Simulation summary

rhombohedral Ca4HgPb2 (R-3m) by MS2 (remark: doubtful: it includes the strain energy of another functional's geometry) → formation energy from the elements -0.56 eV atom⁻¹
SrB2PbSe6 (R-3) by BEEF-vdW → formation energy from the elements -0.44 eV atom⁻¹
hexagonal HLaSe (P-6m2) by WC → formation energy from the elements -1.55 eV atom⁻¹
BiSnPS6 (R3) by DFT (r2SCAN) → formation energy from the elements -0.19 eV atom⁻¹
Hf3Zr2VN6 (P3m1) by PET-OMAD-S (machine-learned potential) → formation energy from the elements -1.75 eV atom⁻¹
Ga2TeS (P4/mmm) by DFT (r2SCAN) → formation energy from the elements -0.24 eV atom⁻¹
monoclinic O11P2SrTa2 (Cm) by DFT (PBEsol) → formation energy from the elements -2.79 eV atom⁻¹
CdInBiTe (R3m) by SevenNet-0+D3(BJ) (machine-learned potential) → formation energy from the elements -0.13 eV atom⁻¹
orthorhombic Cu5Hg (Amm2) by BEEF-vdW → formation energy from the elements 0.16 eV atom⁻¹
hexagonal Co6CrV (P-6m2) by WC (remark: doubtful: it includes the strain energy of another functional's geometry) → formation energy from the elements -0.13 eV atom⁻¹
tetragonal ordered ZnSn0.5Si0.5As2 (I-4) by PET-OMAD-S (machine-learned potential) → formation energy from the elements -0.15 eV atom⁻¹
rhombohedral Mg2Pt3Sc2 (R-3m) by DFT (r2SCAN) → formation energy from the elements -1.08 eV atom⁻¹
cubic FeLuO6Sr2 (Fm-3m) by DFT (r2SCAN) → formation energy from the elements -2.76 eV atom⁻¹
rhombohedral tin(IV) selenide (SnSe2) (R-3m) by r2SCAN+D3(BJ) → formation energy from the elements -0.44 eV atom⁻¹; vs observed: SnSe2 (P-3m1): formation enthalpy -125 kJ/mol (298 K)
LiAgInTaTe4 (P222) by GAM (remark: doubtful: it includes the strain energy of another functional's geometry) → formation energy from the elements 0.00 eV atom⁻¹
trigonal CNNbW (P3m1) by DFT (LDA) (remark: doubtful: it includes the strain energy of another functional's geometry) → formation energy from the elements -0.56 eV atom⁻¹